{"compound": "Cs2PdHg2Cl8", "space_group": "C2/m, no. 12", "method": "HSE06", "electron band mass [mₑ]": 2.05}